Computed values

When an Al-on-Hf substitution next to a La-on-Hf substitution in monoclinic HfO$_2$ (charge -1, spin 1/2, about C1 symmetry, nucleus: Hf with 7 O at 2.06 to 2.21 Å, 3.06 Å from the atom with the most spin) is calculated with r²SCAN on HSE06 geometries (remark: this charge is never the stable one), the net spin on the atom (in its Voronoi cell) is -0.005 electrons. When Sn at the coincidence interface of Ru(0001) with bcc Ta(110) (most stable site, one solute atom per 0.76 nm², matched at 6:5 surface cells, rotated by 19.5°, Ta strained by 0.2% and -1.8%) is calculated with r2SCAN (remark: an idealized interface, with no sites tried inside the Ta), the shortest Sn-Ru distance from the solute is 2.69 Å, the shortest Sn-Ta distance from the solute is 2.82 Å, the Bader charge of the Sn solute is 0.25 e and the Voronoi volume of the Sn solute is 15.5 Å³. We ran rev-vdW-DF2 on an ordered monolayer of the carboxylic acid C13H10O2 (R-COOH → RCOO* + ½ H2, R = biphenyl-4-yl) on bare Au(111) surface (surface density 4.58 molecules per nm², 2 in each cell) (remark: this kind of calculation missed its lab check; without the herringbone reconstruction) and found that its monolayer thickness (from the uncoated surface's top atom to the molecules', not counting H) is 11.2 Å. When a Zn atom (neighbours O at 1.87, 1.88 and 1.88 Å; nearest metal Zn at 2.99 Å; 2.47 Å from the defect) at an O vacancy (charge +2; the missing O was bonded to 4 Zn; nearest metals Zn at 1.9 Å, Zn at 2.0 Å, Zn at 2.2 Å, Zn at 2.5 Å and Zn at 3.4 Å) in amorphous oxide with a metal composition of In:Ga:Zn = 1:1:4 is calculated with r2SCAN (remark: such values missed their lab check; a learned potential made the glass; includes a lasting rearrangement of the glass), the quadrupole coupling C_Q of ⁶⁷Zn is 55.3 MHz and the field-gradient asymmetry η is 0.17. We ran RPBE//r²SCAN+rVV10 on the removal of one surface atom as AlBr(g) on Br/Al(100) with 3.1 Br atoms nm⁻² adsorbed on the originally clean surface (1.27 nm² surface cell) (remark: not checked against measurements; a rebuilt layer, which a real surface needn't reach; an upper bound) and found that its removal energy (at the easiest site found, with any ligands taken from the surface) is 1.58 eV. We ran HSE06 on r²SCAN geometries on an O atom (bonded to 3 In and 1 Zn; 3.57 Å from the defect) at an O vacancy holding one H (charge -1; as H on metal; the missing O was bonded to 1 In and 3 Zn; nearest metals Zn at 2.2 Å, Zn at 2.2 Å, Zn at 2.2 Å, In at 2.3 Å and Zn at 2.7 Å) in amorphous In-Zn mixed oxide with a molar In-to-Zn ratio of 1:1 (remark: such values missed their lab check; a learned potential made the glass; it may ionize in a larger cell; metals trap two of the electrons, and in HSE06 such forms are almost never as stable as charge +1) and found that its quadrupole coupling C_Q of ¹⁷O is 2.30 MHz. We ran G0W0@ωB97X-D3(BJ)//ωB97X-D3(BJ) on gaseous ZnF(acac) (name: (acetylacetonato)fluorozinc) (remark: not checked against measurements) and found that its binding energy of occupied level 8 (counted from the highest, with levels of like energy grouped) is 14.1 eV, its binding energy of occupied level 9 (counted from the highest, with levels of like energy grouped) is 14.6 eV, its binding energy of occupied level 10 (counted from the highest, with levels of like energy grouped) is 14.8 eV, its binding energy of occupied level 11 (counted from the highest, with levels of like energy grouped) is 15.2 eV, its binding energy of occupied level 12 (counted from the highest, with levels of like energy grouped) is 15.5 eV and its binding energy of occupied level 13 (counted from the highest, with levels of like energy grouped) is 15.8 eV. We ran r²SCAN+rVV10 on the band of the Hf-H stretch of HfH bonded to four O (one mode per cell) at the reacting site after the step O-Hf(OMe)3* → O-HfH(OMe)2* + H2C=O (earlier: Hf(OMe)4 monomer binds at O-H and loses OMe as MeOH) on SiO$_2$(101) (α-cristobalite, 4.9 single silanols/nm²) (cell area 1.6 nm²) (remark: the product may have lower forms) and found that its mean length of the stretching bonds is 1.838 Å and its Cartesian force constant between the bond's two atoms (along the bond) is 11.1 eV/Å². We ran r²SCAN+rVV10//rev-vdW-DF2 on the reaction H2O* + O* → 2 OH* on Al/Co-terminated CoAl(110) precovered with 6.6 AlCl per nm² (surface cell area 0.91 nm²) (remark: not checked against measurements; an adsorbed state may be short-lived; the slab's lower magnetic state isn't used) and found that its reaction energy (each species adsorbed separately) is -0.47 eV. We ran DD-RSH-CAM on a Na-on-W substitution in tungstenite (WS$_2$) (space group #194) (remark: a charge may not be stable) and found that its lowest stable charge is -3 e. We ran RPBE//rev-vdW-DF2 on CpH adsorbed on Al/Cu-terminated θ-CuAl2(101) (remark: the same calculation in rev-vdW-DF2 missed its lab check) and found that its adsorption energy (negative if bound) is 0.35 eV and its formation energy (against CH4(g) and H2(g)) is 6.85 eV. When F-decorated O vacancy near the interface of amorphous HfO$_2$ on amorphous SiO$_2$ (z = 2.0 Å into amorphous HfO$_2$, with z = 0 at interface 1) is calculated with HSE06 (remark: one site in one model; a nearby site is lower; a lower state of another sort isn't counted; not checked against measurements), the binding energy (positive if bound) relative to a free F atom (charge +1 before and after) is 7.04 eV. We ran rev-vdW-DF2 on the band of the symmetric Ru-C stretch of CH3 bonded to three Ru (one mode per cell) at the reacting site after the step AlMe3 → AlMe2* + Me* on Ru(0001) + 1/4 ML O (hcp hollows, 2×2) (cell area 1.0 nm²) (remark: the product may have lower forms) and found that its mean length of the stretching bonds is 2.329 Å. When the reaction Hf(CpH)(NH2)Cl* → Hf(CpH)Cl* + NH2* on Hf/N-terminated HfN(100) is calculated with optB88-vdW//rev-vdW-DF2 (remark: the same calculation in rev-vdW-DF2 missed its lab check), the activation barrier from the adsorbed reactant is 1.12 eV. We ran LC-ωPBE-D3(BJ)/SMD//B3LYP-D4 on the solution-phase reaction Si(OH)$_2$(OSiH$_3$)(CH$_2$NH$_2$) + H$_3$PO$_4$ → Si(OH)$_2$(CH$_2$NH$_2$)(OP(O)(OH)$_2$) + SiH$_3$(OH) (solvent: water) (purely implicit solvation in pure water, undissociated molecules at 1 M) (remark: checked against only a few measurements) and found that its Gibbs energy of reaction at 25 °C is -58.4 kJ/mol. When Si-C bond breaking by F⁻ in the water-solvated Si(CH$_3$)(OH)$_2$-CH$_3$ cluster model of a low-dielectric-constant organosilicate (3 additional explicit water molecules, 1 M etchant, associative mechanism) is calculated with DLPNO-CCSD(T)/CBS//B3LYP-D4 plus ωB97M-V/SMD solvation (remark: this method missed its lab check), the Gibbs energy of the reactant complex relative to the separated reactants (25 °C) is 25.6 kJ/mol, the Gibbs energy of the first transition state relative to the separated reactants (Si-F forms, 25 °C) is 82.1 kJ/mol, the Gibbs energy of the intermediate relative to the separated reactants (adduct, 25 °C) is 63.1 kJ/mol, the Gibbs energy of the second transition state relative to the separated reactants (Si-C breaks and H transfer, 25 °C) is 168.5 kJ/mol and the Gibbs energy of the product complex relative to the separated reactants (25 °C) is -63.1 kJ/mol. When Cr at the Σ3 (112)[1-10] symmetric tilt grain boundary in bcc Mo (substituting for Mo 1.4 Å from the boundary plane, one solute atom per 0.73 nm²) is calculated with r2SCAN (remark: this method missed its lab check), the segregation energy from a substitutional site in bulk Mo (negative if bound) is -0.04 eV. We ran HISS on interstitial H in amorphous In-W-Zn oxide (In:W:Zn = 3:1:2) (mean over sites) (remark: a learned potential made the glass; not checked against measurements) and found that its lowest single-hop barrier (charge +1, the proton moves to another O) is 0.80 eV and its lowest single-hop barrier (charge -1, from H on metal to a hydroxyl) is 1.16 eV. When a Ga-on-Zr substitution next to a Ti-on-Zr substitution in monoclinic ZrO$_2$ (charge 0, spin 1/2, about C1 symmetry, nucleus: O with 1 Ga at 1.92 Å, 1 Ti at 2.02 Å and 1 Zr at 2.13 Å, 2.49 Å from the atom with the most spin) is calculated with HSE06 (remark: a lower, rearranged state exists), the principal ¹⁷O hyperfine value (smallest in size) is -4.73 MHz, the principal ¹⁷O hyperfine value (middle in size) is -4.84 MHz, the principal ¹⁷O hyperfine value (largest in size) is -34.8 MHz and the core-polarization part of the isotropic ¹⁷O hyperfine coupling is 8.33 MHz. We ran r²SCAN molecular dynamics on the recoil ejection of Ti from the surface of (100) surface of TiN, bare before 1.4 N per nm² were replaced by O (one trajectory following a 8.854 eV push of Ti directly away from the surface along its normal, 4 Ti-N and 1 Ti-O bonds holding it, 0.20 Å beneath the uppermost atom, 0.71 nm² cell at 0 K) and found that its kinetic energy of the Ti along the normal (at 106.56 fs) is 0.75 eV and its kinetic energy of the Ti along the normal (at 137.43 fs) is 0.59 eV. When an In atom (bonded to 6 O; 3.69 Å from the defect) at an O vacancy (charge 0; the missing O was bonded to 2 In, 1 Ga and 1 Zn; nearest metals In at 1.7 Å, Ga at 1.8 Å, Zn at 2.2 Å, In at 2.4 Å and In at 3.4 Å) in amorphous In-Ga-Zn oxide (In:Ga:Zn = 3:2:1) is calculated with HSE06 on r²SCAN geometries (remark: such values missed their lab check, which had only other elements; a learned potential made the glass), the quadrupole coupling C_Q of ¹¹⁵In is 278 MHz. We ran r²SCAN+rVV10 on a single Zn adatom on one-layer WSe$_2$ (remark: this method missed its lab check on barriers) and found that its hopping diffusion barrier in the easiest direction is 0.021 eV. We ran r2SCAN on S on N's site at the perfect basal screw dislocation in AlN (space group P63mc) (Burgers vector 1/3⟨11-20⟩, line along ⟨11-20⟩, core structure: shuffle set, in the middle of a six-membered ring, one defect per 12.4 Å of line) and found that its distance from S to its nearest atom (at the core, charge +1) is 2.26 Å, its Löwdin charge of S (at the core, charge +1) is -0.25 e, its distance of its best site from the core's centre (charge +1) is 1.4 Å and its excess Voronoi volume of its best site in the clean core (charge +1) is 4.6 %. We ran PBEsol on wurtzite AlN with Mg on 25% of the cation sites and V on 12.5% of the cation sites (stress-free, one quasi-random Al30Mg12V6N48 cell, lowest unconstrained path found for polarization reversal in 48 formula units) (remark: not checked against measurements) and found that its switching barrier is 65.2 meV per formula unit.